According to r2SCAN meta-GGA, neutral antisite Ga on the As sublattice in GaAlPAs (space group Pmm2) (32-atom cell, from the pure elements) has an E_f of 3.06 eV.

At the PET-OMat-S (machine-learned potential) level, a neutral Ga vacancy in InGa2N3 (space group I-4m2) (30-atom cell, from the pure elements) shows an E_f of 7.04 eV.

According to AM05, a neutral N interstitial in rock-salt ZrN (space group Fm-3m) (32-atom cell, Zr-rich) (remark: doubtful: it includes the strain energy of another functional's geometry) has an E_f of 6.64 eV.

At the SevenNet-l3i5 (machine-learned potential) level, a neutral Sb-on-Na antisite in NaSbSeTe (space group R3m) (28-atom cell, from the pure elements) shows an E_f of 1.77 eV.

At the DFT (PBEsol) level, a neutral Zr-site vacancy (site 2 of 2) in Zr3TaC4 (space group R-3m) (32-atom cell, from the pure elements) (remark: doubtful: it includes the strain energy of another functional's geometry) shows an E_f of 9.32 eV.

At the DFT-LDA level, a neutral Sc-site vacancy in Sc2Sn2O7 (space group Fd-3m) (44-atom cell, from the pure elements) (remark: doubtful: it includes the strain energy of another functional's geometry) shows an E_f of 14.05 eV.

At the DFT-LDA level, a neutral O vacancy (next to 1 Cu and 3 Sc) in ScCu2AlO4 (space group P-3m1) (32-atom cell, from the pure elements) (remark: doubtful: it includes the strain energy of another functional's geometry) shows an E_f of 6.17 eV.

According to r²SCAN+D3(BJ), a neutral S-site vacancy in rock-salt cadmium sulphide (32-atom cell, S-rich) (remark: doubtful: it includes the strain energy of another functional's geometry) has an E_f of 3.33 eV.

According to r2SCAN meta-GGA, neutral antisite Ta on the Y sublattice in YTaO4 (yttrium tantalate) (space group P21) (24-atom cell, from the pure elements) (remark: doubtful: it includes the strain energy of another functional's geometry) has an E_f of 5.08 eV.

According to DFT (PBEsol), a neutral Ir-site vacancy in IrCu2Al3 (space group Cmmm) (24-atom cell, from the pure elements) has an E_f of 1.71 eV.

According to WC, a neutral Li-site vacancy (site 3 of 6) in Li11Mg (space group P-6m2) (48-atom cell, Li-rich) (remark: doubtful: it includes the strain energy of another functional's geometry) has an E_f of 0.62 eV.

At the MACE-MPA-0 (machine-learned potential) level, a neutral As-site vacancy in AlAs (aluminum arsenide) (space group I-4m2) (under -1% of biaxial strain in the (001) plane, 32-atom cell, Al-rich) shows an E_f of 2.29 eV.

According to DFT (PBE), a neutral O-site vacancy (site 1 of 3) in Ge3SiO8 (space group Immm) (36-atom cell, from the pure elements) has an E_f of 4.34 eV.

At the DFT-LDA level, neutral antisite S on the Sn sublattice (site 3 of 4) in Sn4SSe7 (space group Pm) (24-atom cell, from the pure elements) shows an E_f of 1.84 eV.

According to rev-vdW-DF2, a neutral W vacancy in WMoS4 (space group R3m) (24-atom cell, from the pure elements) (remark: doubtful: it includes the strain energy of another functional's geometry) has an E_f of 6.23 eV.

According to r²SCAN+rVV10, neutral interstitial Nb in NbW2MoSe8 (space group Pmm2) (24-atom cell, from the pure elements) (remark: doubtful: the cells may differ in a second way, such as a distortion that only some of them made, so their differences needn't come from the stated change) has an E_f of 0.96 eV.

According to DFT (PBE), a neutral O-site vacancy (3-fold site) in HfZr2TiO8 (space group P-42m) (24-atom cell, from the pure elements) (remark: doubtful: it includes the strain energy of another functional's geometry) has an E_f of 5.64 eV.

At the RPBE level, a neutral Na vacancy (site 4 of 4) in Na6Cl5Br (space group P2/m) (24-atom cell, from the pure elements) (remark: doubtful: it includes the strain energy of another functional's geometry) shows an E_f of 4.44 eV.

According to DFT (PBE), a neutral O-site vacancy (site 1 of 2) in HfZrSi2O8 (space group I-4m2) (36-atom cell, from the pure elements) (remark: doubtful: it includes the strain energy of another functional's geometry) has an E_f of 5.21 eV.

According to DFT (PBE), a neutral O-site vacancy (site 4 of 4) in MgZn2O3 (space group R3) (24-atom cell, from the pure elements) (remark: doubtful: it includes the strain energy of another functional's geometry) has an E_f of 3.47 eV.

According to optB88-vdW, a neutral Te-site vacancy (site 2 of 4) in WMoTe4 (space group P21/m) (24-atom cell, from the pure elements) (remark: doubtful: it includes the strain energy of another functional's geometry) has an E_f of 2.19 eV.

At the DFT (PBEsol) level, a neutral Si vacancy (site 2 of 3) in Ti4Si3Ge (space group P2/m) (32-atom cell, from the pure elements) shows an E_f of 2.12 eV.

According to PET-OMat-S (machine-learned potential), a neutral Se-on-S antisite in a sheet of TiSSe (36-atom cell, from the pure elements) has an E_f of 0.30 eV.

According to DFT (PBE), a neutral Si-site vacancy in FeB-type titanium monosilicide (space group Pnma) (32-atom cell, Si-rich) has an E_f of 2.74 eV.